## trigonal Al2C (P-3m1)
PBEsol results
N(E) within ~0.4 eV of E_F: 0.159 states/eV per atom

## triclinic CaGe2O5 (P-1)
GW (G₀W₀@r²SCAN) results
calculated band gap: 5.17 eV

## Nb2Pt9Al (P4/mmm), Zn substituting for Pt (site 3 of 4), 1 in 18
PET-OMat-S (machine-learned potential) results
energy of substitution: 0.82 eV

## Al5GaS6 (Cm)
PBEsol+D3(BJ) results
harmonic average of the effective mass of holes over crystal directions: 1.123 m_0

## MgLa2HfO6, (11-20) film, ~11 Å thick
PBEsol results
valence band maximum below the vacuum level: 5.87 eV

## trigonal TlGeVCl6 (P312), neutral Cl monovacancy, calculated in a cell of 27 atoms
HSE06 results
remark: doubtful
calculated maximum bandgap in the neighbourhood of the Fermi energy: 1.084 eV

## hexagonal YNi4Ga6 (P-6m2), neutral Ga monovacancy (12-fold site), 33-atom simulation cell, with respect to the elemental phases
HSE06 results
remark: doubtful: it includes the strain energy of another functional's geometry
ΔE_f: 1.98 eV

## hexagonal TiCu3Al2 (P63/mmc)
r2SCAN results
V/N: 13.5 Å³/atom

## tetragonal Sr4CaS5 (I4/mmm)
BLYP results
harmonic average of the effective mass of holes over crystal directions: 0.544 m_0

## MgCu2-type TmAl2
SOGGA results
N(E) within ~0.4 eV of E_F: 2.752 states/eV per atom
spin polarisation near the Fermi level: -79.73 %
highest spin moment of any atom: 1.328 μB

## α-silver aluminum oxide, As at the Al position, substituted fraction x = 1/16
HSE06 results
energy of substitution: 7.11 eV

## TiNbNi (Ima2), neutral Ni vacancy, 24-atom cell
HSE06 results
N(E) within ~0.4 eV of E_F: 0.842 states/eV per atom

## CoPt2O6 (P-31m), (10-11) surface, 12.0 Å film
HISS results
remark: doubtful
calculated band gap: 0.38 eV

## rhombohedral CoO8Cl2 (R-3)
PBEsol+DMFT results
largest screened d-shell local moment in the paramagnetic phase: 2.863 μB
highest instantaneous on-site magnetic moment of the d electrons: 2.889 μB

## Mg7Sb (P-6m2), neutral Mg-on-Sb antisite, 48-atom cell
r2SCAN results
mean outward relaxation of the nearest neighbours around the defect: 0.007 Å
largest host-atom relaxation distance: 0.021 Å

## trigonal SrCu2SnSb2 (P-3m1), Te at the Sb position, substituted fraction x = 1/8
HSE06 results
energy of substitution: -0.35 eV

## HfN (P63/mmc), O substituting for N, 1 in 16
r2SCAN results
lattice parameter a: 3.168 Å
cell parameter along the c axis: 10.71 Å
mean dopant-site bond length (CN = 6): 2.312 Å
volumetric strain based on volume per atom: 0.059 %

## tetragonal Rh2InSn (I4/mmm)
WC results
lowest Γ-point phonon frequency excluding acoustic modes (imaginary reported as negative): 83.68 cm⁻¹

## orthorhombic Pb6Se5Te (Pmmm), neutral Se monovacancy (site 1 of 3), 24-atom simulation cell, with respect to the elemental phases
r2SCAN results
ΔE_f: 2.61 eV

## monoclinic La4BiAs2Te (P2/m), neutral Bi monovacancy, calculated in a cell of 32 atoms
LDA results
N(E) within ~0.4 eV of E_F: 0.431 states/eV per atom

## Sr2PdAg (P4/mmm)
r2SCAN results
V/N: 27.4 Å³/atom

## tetragonal Cu5Ag4 (I4/mmm)
r2SCAN results
density: 9.788 g cm⁻³
nearest-neighbor distance averaged over all atoms: 2.585 Å
lattice parameter a: 8.105 Å
cell parameter along the c axis: 3.870 Å
average distance d_avg from Cu to the 12 nearest atoms: 2.685 Å

## orthorhombic Fe5Ag3PtNi (Pmm2)
HISS results
remark: doubtful: it includes the strain energy of another functional's geometry
ΔH_mix relative to Fe5Pt4Ni (Pmmm) and Fe5Ag4Ni (Pmmm): -14.38 meV atom⁻¹

## tetragonal Y2Pd2In (P4/mbm), Ni at the Pd position, substituted fraction x = 1/12
HSE06 results
energy of substitution: 1.25 eV